DFT results

TiAl<sub>7</sub> (No. 12), point defect Nb<sub>Ti</sub>, site fraction 1/9 by DFT-HSE06 (remark: doubtful: it includes the strain energy of another functional's geometry) → substitution energy 0.00 eV
SrNiSi<sub>2</sub> (No. 166), point defect Sb<sub>Si</sub>, site fraction 1/16 by r²SCAN+SOC (remark: doubtful: it includes the strain energy of another functional's geometry) → substitution energy 0.48 eV
orthorhombic HgO, point defect As<sub>Hg</sub>, site fraction 1/16 by rVV10 → substitution energy -0.79 eV
Au<sub>5</sub>Ag (No. 187), point defect Pt<sub>Ag</sub>, site fraction 1/4 by DFT-r2SCAN → substitution energy 0.17 eV